Task: estimate the r2SCAN meta-GGA result for beryllium interstitial at the Ga-core 90-degree Shockley partial in GaAs (space group F-43m, No. 216) (Burgers vector 1/6⟨112⟩, line along ⟨110⟩, glide plane (111), core structure: glide set, with the double-period reconstruction, one defect per 16.0 Å of line).
Answer: distance between Be and its closest neighboring atom at the core, charge +2 2.19 Å, Löwdin atomic charge of Be at the dislocation core (defect charge state +2) 1.43 e, distance of the lowest-energy site from the dislocation core centre, charge state +2 1.3 Å and excess Voronoi volume, in the undecorated dislocation core, of the lowest-energy site for defect charge +2 -0.1 %